Simulation summary

| formula | symmetry | case | theory | average distance from each atom to its closest neighbor [Å] | mean bond length between the W site and its 6 nearest neighbours [Å] |
|---|---|---|---|---|---|
| Nb2W3Al | R-3m, no. 166 | on the lattice of Nb2V3Al | r2SCAN | 2.624 | 2.504 |